Computed values

With r²SCAN-D4//ωB97X-D3(BJ), we obtain for the gas-phase dissociative ionization e⁻ + HfCp2H → HfCpH⁺ + Cp + 2 e⁻ (remark: not checked against measurements) a thermochemical onset at 0 K of 10.95 eV. Calculations on I⁻ formation from gaseous SiOI₂ by electron-induced ion-pair dissociation, leaving SiOI⁺ with B2GP-PLYP-D3(BJ)//ωB97X-D3(BJ) (remark: not checked against measurements) yield a thermochemical onset at 0 K of 8.42 eV. With r²SCAN-D4//ωB97X-D3(BJ), we obtain for the gas-phase dissociative ionization e⁻ + InH2(SiMe3) → InH2⁺ + SiMe3 + 2 e⁻ (remark: not checked against measurements) a thermochemical onset at 0 K of 9.25 eV. With B2GP-PLYP-D3(BJ)//ωB97X-D3(BJ), we obtain for the gas-phase dissociative ionization e⁻ + SiHFBrI → SiHBrI⁺ + F + 2 e⁻ (remark: not checked against measurements) a thermochemical onset at 0 K of 13.78 eV. Calculations on the ionizing electron–InH(OH₂) collision in the gas phase that yields the InH cation, a neutral H₂O fragment and 2 free electrons with CCSD(T)//ωB97X-D3(BJ) (remark: not checked against measurements) yield a thermochemical onset at 0 K of 8.28 eV. Calculations on the reaction MoO₂(g) + e⁻ → MoO⁺(g) + O(g) + 2e⁻ with ωB97M-V//ωB97X-D3(BJ) (remark: not checked against measurements; a ground state's spin is unsure) yield a thermochemical onset at 0 K of 13.79 eV. With B2GP-PLYP-D3(BJ)//ωB97X-D3(BJ), we obtain for the gas-phase ion-pair formation e⁻ + PH2(iPr) → PH2⁻ + iPr⁺ + e⁻ (remark: not checked against measurements) a thermochemical onset at 0 K of 8.97 eV. Calculations on the gas-phase ion-pair formation e⁻ + Si2Me6 → SiMe3⁺ + SiMe3⁻ + e⁻ with ωB97M-V//ωB97X-D3(BJ) (remark: not checked against measurements) yield a thermochemical onset at 0 K of 8.62 eV. With PBE0-D3(BJ)//ωB97X-D3(BJ), we obtain for the gas-phase dissociative ionization e⁻ + PMe2(iPr) → PMe(iPr) + CH3⁺ + 2 e⁻ (remark: not checked against measurements) a thermochemical onset at 0 K of 13.04 eV. With ωB97M-V//ωB97X-D3(BJ), we obtain for the reaction ZnHBr(g) + e⁻ → ZnH⁺(g) + Br(g) + 2e⁻ (remark: not checked against measurements) a thermochemical onset at 0 K of 11.83 eV. With CCSD(T)//ωB97X-D3(BJ), we obtain for the gas-phase dissociative ionization e⁻ + SnH3(vinyl) → SnH3⁺ + C2H3 + 2 e⁻ (remark: not checked against measurements) a thermochemical onset at 0 K of 10.86 eV. Calculations on the gas-phase dissociative electron attachment e⁻ + SiCl(NMe2) → SiCl + NMe2⁻ with r²SCAN-D4//ωB97X-D3(BJ) (remark: not checked against measurements) yield a thermochemical onset at 0 K of 3.41 eV. With PBE0-D3(BJ)//ωB97X-D3(BJ), we obtain for the gas-phase dissociative electron attachment e⁻ + AlPhCl → AlCl⁻ + Ph (remark: not checked against measurements) a thermochemical onset at 0 K of 1.70 eV. Calculations on the gas-phase ion-pair formation e⁻ + GaMe2 → GaMe⁺ + CH3⁻ + e⁻ with PBE0-D3(BJ)//ωB97X-D3(BJ) (remark: not checked against measurements) yield a thermochemical onset at 0 K of 9.24 eV. Calculations on the gas-phase ion-pair formation e⁻ + ZrCl(OH)3 → Zr(OH)3⁺ + Cl⁻ + e⁻ with ωB97M-V//ωB97X-D3(BJ) (remark: not checked against measurements) yield a thermochemical onset at 0 K of 7.89 eV. Calculations on the gas-phase dissociative electron attachment e⁻ + Ta(OH)3 → Ta(OH)2 + OH⁻ with r²SCAN-D4//ωB97X-D3(BJ) (remark: not checked against measurements; a ground state's spin is unsure) yield a thermochemical onset at 0 K of 3.53 eV. With r²SCAN-D4//ωB97X-D3(BJ), we obtain for the gas-phase dissociative ionization e⁻ + Si(NMe2)3 → Si(NMe2)2⁺ + NMe2 + 2 e⁻ (remark: not checked against measurements) a thermochemical onset at 0 K of 9.26 eV. Calculations on the gas-phase ion-pair formation e⁻ + Ru(EtCp)(CO)2 → Ru(CO)2⁺ + EtCp⁻ + e⁻ with r²SCAN-D4//ωB97X-D3(BJ) (remark: not checked against measurements) yield a thermochemical onset at 0 K of 10.05 eV. With ωB97M-V//ωB97X-D3(BJ), we obtain for the gas-phase dissociative ionization e⁻ + AlH(OEt) → Al(OEt) + H⁺ + 2 e⁻ (remark: not checked against measurements) a thermochemical onset at 0 K of 14.74 eV. Calculations on the gas-phase dissociative ionization e⁻ + dmae → (CH3)2NCH2CH2⁺ (rearranged) + O + 2 e⁻ (parent molecule: 2-dimethylaminoethoxyl radical) with PBE0-D3(BJ)//ωB97X-D3(BJ) (remark: not checked against measurements) yield a thermochemical onset at 0 K of 8.81 eV. With ωB97M-V//ωB97X-D3(BJ), we obtain for CoF⁻ formation through loss of neutral OH in DEA to gaseous CoF(OH) (remark: not checked against measurements) a thermochemical onset at 0 K of 2.80 eV. Calculations on the gas-phase dissociative ionization e⁻ + GaH(OiPr) → Ga(OiPr) + H⁺ + 2 e⁻ with CCSD(T)//ωB97X-D3(BJ) (remark: not checked against measurements) yield a thermochemical onset at 0 K of 14.61 eV. Calculations on dissociative electron capture by gaseous PClBr₂ to give PBr₂ + Cl⁻ with r²SCAN-D4//ωB97X-D3(BJ) (remark: not checked against measurements) yield a thermochemical onset at 0 K of -0.40 eV. With CCSD(T)//ωB97X-D3(BJ), we obtain for the gas-phase dissociative electron attachment e⁻ + BBrI2 → BI2⁻ + Br (remark: not checked against measurements) a thermochemical onset at 0 K of 2.13 eV. With B2GP-PLYP-D3(BJ)//ωB97X-D3(BJ), we obtain for the gas-phase dissociative ionization e⁻ + OCH3 → HCHO⁺ + H + 2 e⁻ (parent molecule: methoxy radical) (remark: not checked against measurements) a thermochemical onset at 0 K of 11.69 eV. With r²SCAN-D4//ωB97X-D3(BJ), we obtain for the gas-phase dissociative electron attachment e⁻ + PH(iPr) → PH⁻ + iPr (remark: not checked against measurements) a thermochemical onset at 0 K of 1.47 eV. With PBE0-D3(BJ)//ωB97X-D3(BJ), we obtain for the gas-phase dissociative ionization e⁻ + Me2S2 → CH3SS⁺ + CH3 + 2 e⁻ (parent molecule: dimethyl disulfide) (remark: not checked against measurements) a thermochemical onset at 0 K of 11.14 eV. Calculations on the gas-phase dissociative electron attachment e⁻ + WF3(OH) → WF2(OH)⁻ + F with r²SCAN-D4//ωB97X-D3(BJ) (remark: not checked against measurements) yield a thermochemical onset at 0 K of 4.62 eV. Calculations on the gas-phase dissociative electron attachment e⁻ + Rh(CNMe) → Rh⁻ + CNMe (CNMe: methyl isocyanide) with r²SCAN-D4//ωB97X-D3(BJ) (remark: not checked against measurements; an atom's spin-orbit lowering may be too small) yield a thermochemical onset at 0 K of 1.32 eV. Calculations on Cl⁻ formation from gaseous SiH₃Cl by electron-induced ion-pair dissociation, leaving SiH₃⁺ with CCSD(T)//ωB97X-D3(BJ) (remark: not checked against measurements) yield a thermochemical onset at 0 K of 9.17 eV. With PBE0-D3(BJ)//ωB97X-D3(BJ), we obtain for the gas-phase dissociative ionization e⁻ + Hdmae → dmae + H⁺ + 2 e⁻ (parent molecule: 2-dimethylaminoethanol, dmae: 2-dimethylaminoethoxyl radical) a thermochemical onset at 0 K of 17.81 eV. With B2GP-PLYP-D3(BJ)//ωB97X-D3(BJ), we obtain for the gas-phase dissociative electron attachment e⁻ + Co(EtCp)H → CoH + EtCp⁻ (remark: not checked against measurements; spin-contaminated; an electronic state is unsure) a thermochemical onset at 0 K of 1.96 eV.